Simulation summary

crystal	system	functional	remark	C_Q(¹⁷O) [MHz]
amorphous InGaZnO4	O atom (bonded to 1 Ga and 3 Zn; 2.62 Å from the defect) at interstitial H (charge +1; as a hydroxyl; nearest metals Ga at 2.3 Å, Ga at 2.4 Å, Zn at 2.6 Å, Zn at 2.6 Å and Ga at 2.9 Å)	HSE06 on r2SCAN geometries	such values missed their lab check; a learned potential made the glass	-2.63